compound & case & theory & remark & work function difference (coated minus uncoated) [eV] \\
\hline
clean Cu(111) & ordered monolayer of the phosphonic acid C6H7O3P (R-PO(OH)2 → RPO3* + H2, R = phenyl), grafting density 3.64 molecules/nm², 1 per simulation cell & BEEF-vdW on rev-vdW-DF2 geometries & this kind of calculation missed its lab check; such changes were mostly too negative & -0.63 \\